Simulation summary

compound  symmetry  system  observed  functional  remark  result
ordered Ta0.25Nb0.75Ru  Cmmm, No. 65  (010)-oriented surface, 17.8 Å film  -  GGA-PBEsol  -  surface energy γ 3.16 J m-2
Fe2P-type Pt2Ge  -  -  a = 6.68, c = 3.53 Å (Fe2P type)  GGA-PBE  -  lattice parameter a 6.820 Å; cell length c 3.541 Å; density 16.16 g/cm3; ⟨dNN⟩ 2.511 Å; average bond length from Ge to its 9 closest atoms 2.650 Å
Pb4SnSe5  R-3m  (010) surface, 6.4 Å film  -  GGA-PBEsol  -  surface energy γ 0.55 J m-2
GeSb2Se4  R3m, No. 160  two-dimensional structure, 1 layer  -  DFT-LDA  -  cleavage energy 0.34 J m-2
OsRhAl2  Fm-3m  (110) surface, 12.7 Å film  -  r2SCAN+SOC  -  mean density of states in a window of roughly ±0.2 eV centred on EF 0.468 states/eV per atom
cubic perovskite CsCdF3  Pm-3m, No. 221  neutral vacant Cs site (Va_Cs), 40-atom cell, from the pure elements  -  r²SCAN  doubtful: it includes the strain energy of another functional's geometry  E_form 6.75 eV
Heusler VMn2Al  -  In incorporated on the Al sublattice (In_Al), 1 in 8  -  GGA-PBE  doubtful  lattice parameter a 5.845 Å; average distance from the impurity site to the 8 nearest atoms 2.605 Å; relative variation of the volume per atom 1.717 %
Ge3Si2C  P3m1, No. 156  -  -  PET-OMAD-S (machine-learned potential)  -  volume 17.9 A^3/atom
Cd6Te5Se  Cm  -  -  GLLB-SC  -  computed bandgap energy 1.29 eV
Ge2SnN4  Pm  -  -  GGA-PBEsol  -  bulk elastic modulus 117 GPa
GaAlAsSb  P3m1, No. 156  (11-20)-oriented surface, 6.2 Å film  -  HSE06@PBE  -  conduction band minimum below the vacuum level 4.42 eV
Ta3AlC2  P63/mmc, No. 194  -  -  vdW-DF2  -  mean density of states in a window of roughly ±0.4 eV centred on EF 0.211 states/eV per atom
Hf2TiWSi8  C222  -  -  GGA-PBE  -  heat of formation -0.44 eV per atom
Hf2ZrS6  C2/m, No. 12  two-dimensional structure, 1 layer  -  GGA-PBE  -  computed bandgap energy 1.21 eV
FeCoNi2  Cm, No. 8  -  -  AM05  -  mean density of states in a window of roughly ±0.4 eV centred on EF 1.276 states/eV per atom; spin polarisation in the vicinity of the Fermi level -46.47 %; maximum site-projected spin moment 2.352 μ_B
Ca3La3Pb2  R-3m, No. 166  -  -  SevenNet-l3i5 (machine-learned potential)  -  heat of formation -0.39 eV per atom